Q: What does r²SCAN give for a (151) slab of manganese cobalt boride (MnCoB3) in Cmcm?
A: The γ_surf is 2.10 J/m².

Q: What does r²SCAN give for a (11-23) slab of ilmenite-type cadmium metagermanate?
A: The γ_surf is 0.94 J/m².